Formula  System  Functional  Remark  Result
tetragonal P42/nmc Hf₀.₅Zr₀.₅O₂ co-doped with Y on 3.12% of cation sites and F on 1.56% of anion sites  cell and ions relaxed to zero stress, single Zr₁₆Hf₁₅YO₆₃F SQS cell  HSE  not checked against measurements  calculated band gap (counting any defect levels) 5.95 eV
wurtzite GaN alloyed with Ca and Sn at 12.5% and 12.5% of the cation sites, respectively  cell and ions relaxed to zero stress, single Ga₃₆Ca₆Sn₆N₄₈ SQS cell  HSE06 on r²SCAN+rVV10 geometries  this method missed its lab check  calculated band gap (counting any defect levels) 1.65 eV
B3-type AlN with Fe at 8.33% cation-site occupancy  cell and ions relaxed to zero stress, single Al₄₄Fe₄N₄₈ SQS cell  r²SCAN  the same calculation in HSE06 missed its lab check  calculated band gap (counting any defect levels) 1.09 eV
NaCl-type MgO supercell (16 f.u.) with 2 Li substituting for Mg and 2 F substituting for O  lowest arrangement found, stress-free, space group Fmmm  DD-PBE0 on r²SCAN+rVV10 geometries  not checked against measurements  calculated band gap 8.16 eV
m-phase Hf₀.₅Zr₀.₅O₂ (P21/c) containing magnesium at 3.12% and tungsten at 3.12% of all cations  cell and ions relaxed to zero stress, single Hf₁₅Zr₁₅MgWO₆₄ SQS cell  HSE06 on r²SCAN+rVV10 geometries  not checked against measurements  calculated band gap (counting any defect levels) 3.72 eV
Ca-substituted rocksalt BaO (1 Ca_Ba per 16-f.u. cell)  fully optimized at 0 GPa, R3m space group  DD-PBE0 on r²SCAN+rVV10 geometries  not checked against measurements  calculated band gap 3.94 eV
wurtzite GaN alloyed with Li and Zr at 12.5% and 25% of the cation sites, respectively  stress-free, one Ga₃₀Zr₁₂Li₆N₄₈ SQS, homogeneous ferroelectric reversal along the path through the layered-hexagonal nonpolar reference  HSE06 on r²SCAN+rVV10 geometries  -  calculated band gap (at the transition state) 2.55 eV
AlN, layered hexagonal, buckling suppressed by constraint, cation-site dopants Zn (8.33%) and Zr (8.33%)  lattice-matched in plane to wurtzite (0001), biaxially strained by +3%, one SQS supercell (Al₄₀Zn₄Zr₄N₄₈)  HSE06 on r²SCAN+rVV10 geometries  this method missed its lab check  calculated band gap (counting any defect levels) 3.00 eV
orthorhombic antipolar Hf₀.₅Zr₀.₅O₂ (space group No. 61, Pbca) containing lanthanum on 6.25% and tantalum on 6.25% of its cation sites  epitaxial constraint: polar phase (001), biaxial strain -2%, orientation of lowest energy for this phase, 1 SQS, Hf₁₄Zr₁₄La₂Ta₂O₆₄  GGA-PBEsol  not checked against measurements  calculated band gap (counting any defect levels) 3.50 eV
(Ba,Ta)-codoped HfO₂ in the non-polar Pbcn phase, with Ba on 3.12% and Ta on 6.25% of cation sites  cell and ions relaxed to zero stress, single Hf₂₉Ta₂BaO₆₄ SQS cell  HSE06 on r²SCAN+rVV10 geometries  not checked against measurements  calculated band gap (counting any defect levels) 5.60 eV
cubic (B1) AlN with 18.8% Be on the cation sublattice and 6.25% compensating vacancies on the N sublattice  cell and ions relaxed to zero stress, single Al₃₉Be₉N₄₅ SQS cell  HSE06 on r²SCAN+rVV10 geometries  this method missed its lab check  calculated band gap (counting any defect levels) 3.36 eV
layered hexagonal (held flat) Zn0.67Mg0.33O with Li on 8.33% of the cation sites and compensating vacancies on 4.17% of the O sites  stress-free, one quasi-random Zn28Mg16Li4O46 cell  HSE06 on r²SCAN+rVV10 geometries  this method missed its lab check  calculated band gap (counting any defect levels) 2.70 eV
zinc blende AlN with Sr on 8.33% of the cation sites and Ge on 8.33% of the cation sites  stress-free, one quasi-random Al40Sr4Ge4N48 cell  HSE06 on r²SCAN+rVV10 geometries  this method missed its lab check  calculated band gap (counting any defect levels) 3.32 eV
polar orthorhombic (Pca21) Hf₀.₅Zr₀.₅O₂ with Ca on 6.25% of the cation sites and compensating vacancies on 3.12% of the O sites  (111) layer, 0% biaxial strain, one quasi-random Hf₁₅Zr₁₅Ca₂O₆₂ structure, lowest polarization-inversion path found with no constraint on the path, 32 formula units  HSE06 on r²SCAN+rVV10 geometries  -  calculated band gap (at the transition state) 5.15 eV
polar o-Hf₀.₅Zr₀.₅O₂ with 6.25% of the cations replaced by Sn  (111) thin film under +2% biaxial strain, one quasirandom Hf₁₅Zr₁₅Sn₂O₆₄ supercell  HSE06 on r²SCAN+rVV10 geometries  not checked against measurements  calculated band gap (counting any defect levels) 5.43 eV
monolayer H-WTe2 on a polar monolayer of α-In2Se3-type Ga2S3  1×1 on 1×1 cells, the polar layer strained to fit, the polar layer's dipole towards H-WTe2, which lies on its fourfold side  HSE06 on r²SCAN+rVV10 geometries  not checked against measurements  calculated band gap 1.48 eV
orthorhombic antipolar HfO₂ (space group No. 61, Pbca) containing yttrium on 6.25% and niobium on 6.25% of its cation sites  epitaxial constraint: polar phase (001), biaxial strain -2%, orientation of lowest energy for this phase, 1 SQS, Hf₂₈Y₂Nb₂O₆₄  HSE06 on r²SCAN+rVV10 geometries  not checked against measurements  calculated band gap (counting any defect levels) 4.68 eV
polar orthorhombic (Pca21) Hf0.75Zr0.25O2 with Mg on 6.25% of the cation sites and compensating vacancies on 3.12% of the O sites  stress-free, one quasi-random Hf23Zr7Mg2O62 cell  HSE06 on r²SCAN+rVV10 geometries  not checked against measurements  calculated band gap (counting any defect levels) 5.32 eV
tetragonal (P42/nmc) ZrO2 with uncompensated vacancies on 1.56% of the O sites  clamped to the polar phase's (001) plane at -2% biaxial strain, in its own lowest orientation, Zr32O63 cell  DFT-LDA  not checked against measurements  calculated band gap (counting any defect levels) 1.06 eV
arsenic-substituted AlN in the wurtzite structure at an anion-site concentration of 2.08%  Al₄₈N₄₇As supercell, cell shape and volume relaxed to zero stress  HSE06 on r²SCAN+rVV10 geometries  this method missed its lab check  calculated band gap (counting any defect levels) 4.38 eV
wurtzite ZnS with Ca on 8.33% of the cation sites  stress-free, one quasi-random Zn44Ca4S48 cell  DFT-LDA  the same calculation in HSE06 missed its lab check  calculated band gap (counting any defect levels) 2.20 eV
Mg-doped monoclinic Hf₀.₅Zr₀.₅O₂ (P21/c) with Mg on 6.25% of cation sites and charge-compensating vacancies on 3.12% of O sites  epitaxial constraint: polar phase (111), biaxial strain -2%, orientation of lowest energy for this phase, 1 SQS, Hf₁₅Zr₁₅Mg₂O₆₂  HSE06 on r²SCAN+rVV10 geometries  not checked against measurements; the monoclinic phase is strongly distorted  calculated band gap (counting any defect levels) 5.47 eV
GaN, layered hexagonal, buckling suppressed by constraint, cation-site dopants Li (12.5%) and P (12.5%)  cell and ions relaxed to zero stress, single Ga₃₆Li₆P₆N₄₈ SQS cell  HSE06 on r²SCAN+rVV10 geometries  this method missed its lab check  calculated band gap (counting any defect levels) 1.66 eV
polar orthorhombic ZrO₂ (space group Pca2₁)  in-plane cell vectors of the polar phase's (011) plane scaled by -1% biaxial strain, own orientation of lowest energy  GGA-PBEsol  not checked against measurements  calculated band gap 3.90 eV